When HfSb$_{2}$ (space group P4/nmm, No. 129) is calculated with DFT (PBEsol), the DOS within ~0.2 eV of E$_{F}$ is 0.378 states/eV per atom.
When Sc$_{2}$VAlN (space group P4/mmm, No. 123) is calculated with DFT (PBEsol), the elastic constant C$_{13}$ is 80.45 GPa, the elastic constant C$_{33}$ is 327.9 GPa, the elastic constant C$_{44}$ is 94.57 GPa, the maximum spin magnetic moment on a single atom is 0.632 Bohr magnetons, the free-carrier plasma energy averaged over all directions is 2.925 eV and the intraband plasma frequency ω$_{p}$ (E ∥ ab) is 2.751 eV.
We ran PET-OMat-S+D3(BJ) (machine-learned potential) on Cd$_{3}$ZnTe$_{4}$ (space group Amm2, No. 38) (uniaxial ε_[100] = +3%, ε$_{⊥}$ = 0) and found that its strain energy per atom is 5.603 meV atom⁻¹ and its uniaxial stress (tension positive) is 1.779 GPa.
We ran DFT (PBEsol) on CsBiSeS (space group Cm) and found that its calculated band-gap energy is 1.03 eV.
When Mg$_{2}$Ge (space group P4/nmm, No. 129) is calculated with DFT (PBEsol), the resistivity ρ at 300 K is 31.7 μΩ·cm.
We ran HSE06 hybrid DFT on BaCuBSe3 (space group C2/m) and found that its length of lattice vector a is 12.04 Å, its lattice parameter b is 6.904 Å, its c is 8.086 Å, its density is 4.870 g/cm3, its mean NN distance is 2.236 Å and its lattice parameter β (conventional cell) is 114.4 deg.
When ZnHfF$_{6}$ (space group Fm-3m, No. 225) is calculated with DFT (PBEsol) (remark: doubtful), the orientationally averaged effective hole mass (harmonic average) is 1.176 m_e.
We ran DFT (PBEsol) on Co$_{2}$GaGe (space group Fm-3m, No. 225) and found that its bulk modulus K is 192 GPa.
When MgCd$_{2}$S$_{3}$ (space group P-3m1, No. 164) is calculated with r2SCAN+D3(BJ), the mean atomic volume is 19.1 Å3/atom.
We ran rVV10 on ZrTa$_{2}$Si$_{2}$ (space group P4/mbm, No. 127) and found that its DOS within ~0.2 eV of E$_{F}$ is 0.253 states/eV per atom.
We ran PET-MAD-S 1.6 (machine-learned potential) on ZrSiC$_{2}$ (space group Pmn2$_{1}$, No. 31) (remark: without LO-TO splitting) and found that its highest-frequency Γ mode without LO–TO splitting is 883 1/cm.
We ran r2SCAN+SOC on SrMgAu2Al2 (space group P-3m1) and found that its mean atomic volume is 21.5 Å3/atom.